Simulation summary

Calculations on the (101) monoclinic tungsten trioxide surface (P2₁/c) with r²SCAN+U yield a surface energy of 1.04 J/m2.
Calculations on the (210) CdZn₃Sb₂Te₃ surface (P222₁) with r²SCAN+rVV10 yield a surface energy of 0.38 J/m2.
Calculations on the (210) Ni₅PdS₄ surface (C2) (no spin) with DFT (r2SCAN) yield a surface energy of 0.90 J/m2.
Calculations on the (100) LaRu₂Sn₂ surface (P4/nmm) with DFT (r2SCAN) yield a surface energy of 1.20 J/m2.
Calculations on the (0001) Hf₂TiPt₃Zn₃ surface (P6₃/mmc) with DFT (r2SCAN) yield a surface energy of 1.43 J/m2.
Calculations on the (101) surface of Pb3Ce4Zr3O20 (Pmm2) with DFT (r2SCAN) yield a surface energy of 0.90 J/m2.
With DFT (r2SCAN), we obtain for the (010) CsRb₈AuO surface (Cmcm) a surface energy of 0.08 J/m2.
Calculations on the (001) surface of Th4GeTeSe2 (P4/mmm) with r²SCAN+rVV10 yield a surface energy of 0.89 J/m2.
Calculations on the (110) TiW surface (Cmmm) with DFT (r2SCAN) yield a surface energy of 2.79 J/m2.
With DFT (r2SCAN), we obtain for the (201) KSr₃Ti₂Ta₂O₁₂ surface (P4/mmm) a surface energy of 1.32 J/m2.
Calculations on a (0001) slab of copper(I) borate (Cu₃BO₃) (R3̄c) with r²SCAN+U yield a surface energy of 0.49 J/m2.
Calculations on the (201) TbTeF surface (P2₁3) with DFT (r2SCAN) yield a surface energy of 0.59 J/m2.
With DFT (r2SCAN), we obtain for the (101) BiSc₂O₂ surface (I4/mmm) a surface energy of 0.82 J/m2.
With r²SCAN+rVV10, we obtain for the (111) RbTlGa₂Te₃ surface (C2/m) a surface energy of 0.37 J/m2.
Calculations on the (112̄0) AuBe₂ surface (P6₃/mmc) with DFT (r2SCAN) yield a surface energy of 1.56 J/m2.
Calculations on the (211) Pt₇Cu surface (Fm3̄m) with DFT (r2SCAN) yield a surface energy of 1.98 J/m2.